DFT results

1. Pt(MeCp)Me3 adsorbed on hydroxylated α-Al2O3(0001), with 15.3 bridging OH per nm², undissociated, 0.73 molecules/nm²: ωB97M-V//r2SCAN+rVV10 (remark: not checked against measurements) adsorption energy (negative if bound) -0.84 eV